Task: estimate the r2SCAN meta-GGA result for a Zn atom (neighbours O at 1.84, 1.89 and 2.01 Å; nearest metal Zn at 2.82 Å; 2.4 Å from the defect) at an O vacancy (charge +1; the missing O was bonded to 1 In and 3 Zn; nearest metals In at 1.7 Å, Zn at 2.2 Å, Zn at 2.4 Å, Zn at 2.9 Å and Zn at 3.3 Å) in amorphous In-Zn-O with In:Zn = 1:1 (remark: a learned potential made the glass; it may ionize in a larger cell; this form is never the stable one in HSE06).
Answer: s-projected atomic spin population (PAW sphere) 0.002 electrons, p component of the local spin magnetization in the PAW sphere 0.014 electrons and d contribution to the atomic spin moment inside the PAW sphere 0.017 electrons

Q: What does r2SCAN+rVV10 give for the reaction O-H* + O-Sn(NMe2)3* → (O)2Sn(NMe2)2* + HNMe2 (later ligand exchange; following O-H* + Sn(NMe2)4 → O-Sn(NMe2)3* + HNMe2; the grafted Sn is bonded to one O and one OH of the surface) on hydroxylated wurtzite ZnO(0001), with 5.6 bridging OH per nm² (1.08 nm² cell) (remark: the polar slab has an unscreened field)?
A: The QTAIM (Bader) charge of the reacting Zn atom at the transition state is 1.35 e, the QTAIM (Bader) charge of the reacting O atom at the transition state is -1.27 e, the QTAIM (Bader) charge of the reacting H atom at the transition state is 0.55 e, the QTAIM (Bader) charge of the reacting Sn atom at the transition state is 2.28 e and the QTAIM (Bader) charge of the reacting N atom at the transition state is -1.21 e.

Q: What does DFT (PBEsol) give for tetragonal BaCu2Sb2 (P4/nmm) (r2SCAN-relaxed structure)?
A: The vF (Fermi-surface average) is 7.75 ×10⁵ m/s.

Q: What does optB88-vdW//rev-vdW-DF2 give for the AlCl2* + CuCl* → AlCl3* + Cu* step on the (001) surface of θ-CuAl2 with Al termination (remark: the same calculation in rev-vdW-DF2 missed its lab check)?
A: The ETS − EIS, with the reactants adsorbed separately as the initial state is 0.45 eV.

Q: What does r2SCAN ΔSCF on r2SCAN+rVV10 geometries give for a surface O atom (bonded to Si, and to Al of the adsorbate; 0.3 Å below the adsorbate-free surface's top heavy atom) beside reacted Al(NEt2)3 (turned into C12H31AlN3 (with H from the slab, on O)) on α-cristobalite SiO2(101) with 4.9 single silanols per nm² (coverage 0.61 per nm²) (remark: its lab check passed, but had no case like this; other products may be lower)?
A: The O 1s binding energy (referenced to the vacuum level of the adsorbate-free surface, calibrated to one measured line) is 536.84 eV, the O 1s core-level shift with respect to the substrate line is -1.13 eV, the initial-state contribution to the O 1s core-level shift relative to the substrate peak is -0.77 eV and the screening component of the substrate-referenced oxygen 1s binding-energy shift is -0.36 eV.

Q: What does HSE06 on r2SCAN geometries give for a Ga atom (bonded to 4 O; 2.74 Å from the defect) at an O vacancy holding two H (charge +2; as one H on metal and a hydroxyl; the missing O was bonded to 2 In, 1 Ga and 1 Zn; nearest metals Ga at 1.9 Å, Zn at 2.1 Å, In at 2.3 Å, In at 2.5 Å and Zn at 3.3 Å) in amorphous InGaZnO4 generated with a cooling rate of 3 K/ps (remark: such values missed their lab check; a learned potential made the glass)?
A: The quadrupole interaction constant C_Q of the ⁷¹Ga nucleus is 15.4 MHz.

Task: estimate the r2SCAN+rVV10 result for the reaction B-O + HCl → B-Cl + H-O of one molecule with one B-O bond in borophosphosilicate glass with a 3:2:14 molar ratio of boron to phosphorus to silicon (model composition Si28B6P4O75) (attack on B in one BO3 unit, breaking a representative 1.38 Å bond to the O that bridges 1 B and 1 P at 142°) (remark: barely checked against measurements; the glass is a bond-switching model; probably about 0.2 eV too low, to judge by coupled cluster on molecules).
Answer: saddle-point energy (isolated molecule + pristine glass taken as zero) 1.41 eV and ΔE‡ relative to the molecule's lowest minimum beside the bond 1.61 eV

Task: estimate the HSE06 hybrid DFT result for vanadium on the Ga site in GaAs (spin-polarized, total moment 2 μB at charge state 0 and 3 μB at charge state -1) (remark: such values missed their lab check).
Answer: Franck–Condon relaxation energy in charge state 0 after a vertical transition from charge state -1 0.18 eV, Huang–Rhys factor S for relaxation in charge state 0 from the geometry of charge state -1 13, energy of the effective phonon mode at charge 0, 1D configuration coordinate for the 0/-1 transition 13 meV, Franck–Condon relaxation energy in charge state -1 after a vertical transition from charge state 0 0.16 eV, Huang–Rhys factor S for relaxation in charge state -1 from the geometry of charge state 0 12 and energy of the effective phonon mode at charge -1, 1D configuration coordinate for the 0/-1 transition 13 meV

Task: estimate the HSE06 hybrid DFT result for a-HfO2/a-InGa3Zn2O8 interface with a nearby oxygen vacancy (3-coordinated site (all Hf) in amorphous HfO2, 3.0 Å away from interface 2) (remark: one site in one model; one charge is only metastable; not converged with the cell's size; a lower structure may be missing; this method missed its lab check).
Answer: (+2/+1) charge transition level above the a-InGa3Zn2O8 VBM 4.09 eV, EC − Et (+2/+1, a-InGa3Zn2O8) -1.22 eV, (+2/+1) charge transition level above the a-HfO2 VBM 4.00 eV, EC − Et (+2/+1, a-HfO2) 1.56 eV, (+2/0) charge transition level above the a-InGa3Zn2O8 VBM 3.92 eV and EC − Et (+2/0, a-InGa3Zn2O8) -1.06 eV

Task: estimate the RPBE//rev-vdW-DF2 result for the CH2CHCH2O* + O* → CH2CHCHO* + OH* step on the (111) surface of Rh (remark: not checked against measurements).
Answer: ΔrE for separately adsorbed species -0.26 eV

Q: What does optB88-vdW//rev-vdW-DF2 give for the reaction HCO* → CH* + O* on Ir(111) precovered with 7.8 O per nm² (1.03 nm² cell) (remark: the same calculation in rev-vdW-DF2 missed its lab check on clean surfaces' barriers)?
A: The forward activation barrier from the adsorbed reactant is 1.89 eV, the reverse activation barrier from the separately adsorbed products is 0.93 eV and the transition-state destabilization relative to the clean surface, both energies referenced to the gas (positive = less stable) is 1.31 eV.

Q: What does HSE06 hybrid DFT give for Fe on Hf's site in HfO2 (P42/nmc) (remark: this charge state isn't settled)?
A: The nearest-neighbour Fe–O distance, charge state -2 is 2.07 Å, the Fe displacement from the ideal lattice site, charge state -2 is 0.08 Å, the nearest-neighbour Fe–O distance, charge state -3 is 2.00 Å, the Fe displacement from the ideal lattice site, charge state -3 is 0.09 Å, the nearest-neighbour Fe–O distance, charge state -4 is 2.02 Å and the Fe displacement from the ideal lattice site, charge state -4 is 1.16 Å.

Q: What does one-shot HSE06 on r2SCAN+rVV10 orbitals and geometries give for a substrate-free ZrO2 film 8 cation layers thick, cut parallel to the (011) plane of the monoclinic P21/c crystal (relaxed in-plane lattice parameters, as-cut surface areas, clean surfaces) (remark: not checked against measurements)?
A: The surface energy σ (mean of both faces) is 1.5 J m-2 and the energy with respect to the bulk monoclinic (P21/c) phase is 434.4 meV per cation.

Task: estimate the ωB97M-V/C-PCM//B3LYP-D4 result for the aqueous reaction NH3 + W(O)2(OH)(OW(O)2(OH)) → W(O)2(OH)(NH2) + W(O)2(OH)2 (undissociated molecules at 1 mol/L in pure water, no explicit solvent) (remark: checked against only a few measurements).
Answer: Gibbs free energy of reaction at 25 °C 18.8 kJ mol⁻¹

Task: estimate the r2SCAN meta-GGA result for an O substitutional in Si (charge +1, C2v symmetry, local vibrational mode: the 2nd highest of 2).
Answer: change in harmonic vibrational frequency upon ¹⁸O labeling of the ¹⁶O atom of the defect -4.3 cm^-1

Q: What does DFT (PBEsol) give for P_{i} migration in β-SiC (path: the lowest for long-range travel, charge +1) (remark: a change of spin could lower the barrier; a rival form or path lies close; not checked against measurements)?
A: The migration volume (positive if pressure raises the barrier) is -5.6 Å3, the minimum ∂Em/∂ε_biax over orientations, (001) plane, tensile strain positive is 40 meV/%, the dE_m/dε for in-plane biaxial strain, (001) plane (ε > 0 in tension, max. over orientations) is 153 meV/%, the (∂Em/∂ε)_min over orientations, uniaxial stress along [110], tension positive is -25 meV/% and the highest change in migration barrier per unit tensile strain over all orientations, uniaxial stress along [110] is 138 meV/%.

Q: What does HSE06 hybrid DFT give for H interstitial in 2:1:3 (In:Ga:Zn) amorphous In-Ga-Zn oxide (162-atom model no. 5) (remark: a learned potential made the glass; the activation energy is too high, to judge by measurements)?
A: The Em (long-range, from the deepest site), q = +1 is 1.52 eV.

Task: estimate the r2SCAN on HSE06 geometries result for Fe on the Ti site in rutile TiO2 (charge -2, spin 2, about D2h symmetry, nucleus: O with 2 Ti at 1.86 Å and 1 Fe at 2.10 Å, 2.1 Å from the atom with the most spin, mean of 4 alike) (remark: in a test radical the isotropic part was over 25% off the all-electron value).
Answer: ¹⁷O A_iso -10.4 MHz and electron–nuclear dipolar coupling constant T for ¹⁷O (A∥ = A_iso + 2T) -1.63 MHz

Q: What does PBE0-D3(BJ) give for gaseous BMe2(hfac) (hfac: hexafluoroacetylacetonato)?
A: The dipole moment μ is 1.67 D, the highest occupied molecular orbital (HOMO) energy is -7.85 eV, the calculated HOMO/LUMO gap, ΔEH-L is 4.42 eV, the ZPE is 385.5 kJ mol⁻¹, the S°(298 K) is 522 J/(mol K) and the calculated harmonic wavenumber of the strongest IR absorption band is 1276 cm^-1.

Q: What does HSE06 (partly with r2SCAN force constants) + T-matrix and Boltzmann transport give for an interstitial Fe atom in rutile SnO2 (P42/mnm) (charge state +3, 5 unpaired electrons, free-carrier scattering neglected, directionally averaged) (remark: the same calculation in r2SCAN missed its lab check on dopants that give free carriers; the defect's scattering is probably a little low; leaves out scattering by the defect's spin or reorientation)?
A: The lattice contribution to the thermal conductivity at 300 K with 1 × 10¹⁷ defects per cm³ is 47.7 W/mK, the lattice component of the thermal conductivity at 300 K with 1 × 10¹⁸ defects per cm³ is 47.1 W/mK, the lattice thermal conductivity (LTC) with 1 × 10^19 defects/cm^3 at T = 300 K is 42.8 W/mK, the lattice thermal conductivity (LTC) with 1 × 10^20 defects/cm^3 at T = 300 K is 26.7 W/mK and the κph (T = 300 K, n_def = 1 × 10²¹ cm⁻³) is 10.7 W/mK.

Task: estimate the ωB97M-V//ωB97X-D3(BJ) result for the dissociation of MoOClI into MoClI and O in the gas phase (remark: not checked against measurements).
Answer: energy required to break the bond at T = 0 K 6.48 eV

Task: estimate the PBE0-D3(BJ)//ωB97X-D3(BJ) result for the product complex (PC) for the ligand exchange WOF4(g) + SiH2Cl2(g) → WOClF3(g) + SiH2ClF(g) (spin multiplicity 1) (remark: not checked against measurements).
Answer: 298 K enthalpy referenced to the isolated reactants -46.1 kJ mol⁻¹

Q: What does r2SCAN+rVV10 give for a C adatom on bare GaN(10-10)?
A: The shortest distance to an N atom at the transition state of the lowest-barrier hop is 1.28 Å, the adatom z coordinate at the saddle point of the easiest hop, with the clean surface's topmost atom at z = 0 is -0.02 Å, the Bader charge in the transition state (TS) of the easiest hop is 0.44 e and the unsigned Hirshfeld spin moment of the adatom in the transition state for the easiest hop is 0.00 μB.

Task: estimate the LAK result for interstitial H in a stack of monoclinic HfO2(010) between Mo(110) electrodes with 5.6 more O per nm² (1.6 Å from the electrode's outer plane at interface 1, 9.4×10¹³ per cm²) (remark: one site in one model; not checked against measurements).
Answer: E_f(EF,electrode) relative to molecular H2 -0.48 eV

Q: What does ωB97M(2)//PBE0-D3(BJ) give for the gas-phase reaction [La(SiMe3)3]2 → 2 La(SiMe3)3 (remark: not checked against measurements)?
A: The dissociation enthalpy at 298 K is 342.3 kJ mol⁻¹.

Q: What does r2SCAN meta-GGA give for F at the Σ3 (112)[1-10] symmetric tilt grain boundary in fcc Al (one solute atom per 0.78 nm²) (remark: only its sign was checked against measurements)?
A: The ΔW_sep per solute atom (Rice-Wang), solute at the most stable site of either fracture surface, negative for embrittlement is -1.45 eV and the ΔW_sep (solute at its lowest-energy fracture-surface site) is -0.30 J m-2.

Task: estimate the PBEsol on r2SCAN geometries result for Cu migration by the vacancy mechanism in MoSi2 (I4/mmm) (on Mo's site, paired with a vacancy of Mo) (remark: the same calculation in r2SCAN missed its lab check; may not be converged with the cell's size; an upper bound).
Answer: activation energy of diffusion at a fixed vacancy concentration 5.98 eV

Q: What does HSE06 + transition-state theory with r2SCAN prefactors give for O-site vacancy in amorphous quaternary In–Ga–Zn–O, In:Ga:Zn = 1:3:6 (averaged over samples) (remark: a learned potential made the glass; not checked against measurements)?
A: The log10 of the defect diffusion coefficient in cm²/s for charge state +2 at 100 °C is -21.8, the log10 of the defect diffusion coefficient in cm²/s for charge state +2 at 200 °C is -17.5, the log10 of the defect diffusion coefficient in cm²/s for charge state +2 at 300 °C is -14.7 and the log10 of the defect diffusion coefficient in cm²/s for charge state +2 at 400 °C is -12.7.

Q: What does r2SCAN with semicore states give for an O atom (bonded to 3 In at 2.00 to 2.16 Å) (the higher in coupling of 2 such) in non-crystalline In–Ga–Zn oxide with [In]:[Ga]:[Zn] = 3:2:1 (pristine, quenched model 1) (remark: such values missed their lab check; a learned potential made the glass)?
A: The ¹⁷O quadrupolar coupling constant C_Q is 5.27 MHz.

Task: estimate the r2SCAN+rVV10 result for α-PbO2-like TiO2 with Si occupying 1 of the Ti sites in 16 formula units (vanishing stress tensor) (remark: this method missed its lab check; these methods wrongly put other TiO2 phases below rutile; the α-PbO2-type cell's phonons weren't tested).
Answer: total-energy difference (this phase minus rutile) -20.1 meV per formula unit

Task: estimate the detailed balance with unit sticking on rev-vdW-DF2 result for AlH(CH3)Br adsorbed on Al-terminated γ-TiAl(110) (remark: this method missed its lab check on binding energies; some starts fell apart, so it may be short-lived).
Answer: desorption rate constant at 200 °C, log10(k/s⁻¹) -1.1, desorption rate constant at 300 °C, log10(k/s⁻¹) 2.1 and desorption rate constant at 400 °C, log10(k/s⁻¹) 4.4

Task: estimate the r2SCAN+rVV10 result for CF3COOH adsorbate on the unpassivated Ta-terminated θ-TaN(0001) surface (non-dissociative adsorption, θ = 1.12 nm⁻²) (remark: this method missed its lab check; the surface is metastable, as it has a lower form; at best metastable, as a reacted form is lower in r2SCAN+rVV10).
Answer: adsorption energy, defined as E(adsorbate/surface) − E(surface) − E(free adsorbate) -3.12 eV